Simulation summary

[DFT-PBEsol] orthorhombic S1 Sc2 Se2 (space group Immm): shear modulus (VRH average) = 36.44 GPa, Hill Young's modulus E_H = 89.51 GPa, Hill-averaged Poisson ratio = 0.228, polycrystalline longitudinal elastic wave velocity v_l = 4.970 km/s, transverse acoustic velocity v_T in polycrystalline form = 2.949 km/s
[PET-OMat-S (machine-learned potential)] tetragonal Al4 Co3 Rh1 (space group P4/mmm): shear modulus (VRH average) = 98.31 GPa, Hill Young's modulus E_H = 249.0 GPa, C11 = 260.3 GPa, C12 = 140.3 GPa, C13 = 129.5 GPa, C33 = 279.5 GPa
[DFT (LDA)] tetragonal Ag1 As2 Ga3 Te2 (space group P-4m2): shear modulus (VRH average) = 24.50 GPa, Hill Young's modulus E_H = 64.89 GPa, C11 = 96.45 GPa, C12 = 36.25 GPa, C13 = 49.22 GPa, C33 = 92.56 GPa
[GFN1-xTB (tight binding)] cubic Cu7 Pd1 (space group Fm-3m): shear modulus (VRH average) = 22.66 GPa, Hill Young's modulus E_H = 62.34 GPa, C11 = 103.2 GPa, C12 = 73.41 GPa, C44 = 30.04 GPa, Hill-averaged Poisson ratio = 0.375